At the r2SCAN ΔSCF on r2SCAN+rVV10 geometries level, an O atom (in C3H7O2V; bonded to C and V; accepting an H bond from O) of the adsorbed product of the step O-H* + O-VO(OiPr)2* → (O)2VO(OiPr)* + iPrOH (earlier: VO(OiPr)3 binds at O-H and loses OiPr as iPrOH) on a-SiO2 (4.1 OH/nm²) (coverage = 0.69/nm2) (remark: not checked against measurements; one small patch, and a learned potential made the glass; the surface is metastable, as it has a lower form; the product may have lower forms) shows a core-level O 1s binding-energy shift (relative to O bonded to C and V in gaseous VO(OiPr)3) of 1.17 eV, an initial-state part of the O 1s shift (relative to O bonded to C and V in gaseous VO(OiPr)3) of 1.82 eV and a final-state (screening) part of the O 1s shift (relative to O bonded to C and V in gaseous VO(OiPr)3) of -0.65 eV.